Simulation summary

crystal, symmetry, case, theory, density of states within about 0.2 eV of the Fermi level [states/eV per atom]
Hf2PdSi2, C2/m, "(100) facet, 8.9-Å-thick slab", r2SCAN, 0.536